First-principles data

Crystal	Space group	Method	Remark	Result
Nd2Co2Al	Immm	DFT-r2SCAN	4f levels left out	calculated band-gap energy 0.00 eV
Ca2Si5N8	Cc	r2SCAN+rVV10	-	G 97 GPa; elastic modulus (E) 245 GPa
HfZr2N	C2221	DFT-r2SCAN	-	crystallographic density D_x 8.64 g/cm3; energy relative to competing phases 2 meV atom⁻¹; atomization energy per atom 6.68 eV per atom; D(E_F) 0.34 per eV per atom
La5Ge3	P63/mcm	DFT-r2SCAN	-	magnetization M 0.33 μ_B/atom